| Compound | Symmetry | Case | Method | Energy of cleavage [J/m2] |
|---|---|---|---|---|
| ordered InSe0.5S0.5 | P3m1 | freestanding sheet, 4L | PET-OMat-S+D3(BJ) (machine-learned potential) | 0.3 |
| indium selenide (InSe) | R3m | freestanding sheet, layer count 1 | MACE-MPA-0+D3(BJ) (machine-learned potential) | 0.3 |
| In4Ga2TeSe5 | Cm | freestanding sheet, layer count 1 | r2SCAN+D3(BJ) | 0.3 |
| Bi2S3 | R-3m | sheet, 2 layers | r2SCAN+D3(BJ) | 0.3 |